Calculated properties

| Formula | Symmetry | Theory | ρ [g/cm3] | Signed distance to the hull of all other phases (positive above) [meV/atom] | E_coh [eV atom⁻¹] |
|---|---|---|---|---|---|
| CsHfIO6 | Imma | r²SCAN | 6.19 | 50 | 4.60 |